Calculated properties

## β-PbLi (space group Pm-3m)
r²SCAN results
a: 3.543 angstrom
experiment: a = 3.52 Å (CsCl type)

## HgPb5Te6 (space group C2/m), selenium-for-tellurium substitution (site 1 of 2), 1 of 24 replaced
PBEsol results
a: 7.786 angstrom
b lattice parameter: 13.53 angstrom
cell parameter along the c axis: 7.838 angstrom
mean distance between the dopant and its 6 nearest neighbours: 3.136 angstrom
ΔV/V (per-atom volumes): -0.378 %

## Mg2WMoO6 (space group R3), Ca substituting for Mg (site 1 of 2), 1 in 8
r²SCAN results
a: 5.222 angstrom
cell parameter along the c axis: 14.11 angstrom
mean distance between the dopant and its 6 nearest neighbours: 2.324 angstrom
ΔV/V (per-atom volumes): 1.891 %

## Nb8N (space group P42/mnm), S substituting for N, 1 in 4
r²SCAN results
a: 9.648 angstrom
cell parameter along the c axis: 3.301 angstrom
mean distance between the dopant and its 6 nearest neighbours: 2.359 angstrom
ΔV/V (per-atom volumes): 2.109 %

## Ti4C3As (space group P6_3/mmc), boron-for-carbon substitution (site 1 of 2), 16.7% B substitution
r²SCAN results
a: 3.155 angstrom
cell parameter along the c axis: 22.05 angstrom
mean distance between the dopant and its 6 nearest neighbours: 2.250 angstrom
ΔV/V (per-atom volumes): 1.482 %

## Y2PtNi3Si4 (space group P-4m2)
r²SCAN results
a: 3.968 angstrom
cell parameter along the c axis: 9.635 angstrom

## NbTa (space group Fd-3m), hafnium-for-niobium substitution, 1 of 16 replaced
r²SCAN results
a: 6.623 angstrom
mean distance between the dopant and its 8 nearest neighbours: 2.922 angstrom
ΔV/V (per-atom volumes): 0.559 %

## Sn4NiPd (space group P4/mmm)
r²SCAN results
a: 4.471 angstrom
cell parameter along the c axis: 6.421 angstrom
mass per unit volume: 8.279 g/cm^3
average distance from each atom to its closest neighbor: 2.730 angstrom
minimum nearest-neighbour distance: 2.719 angstrom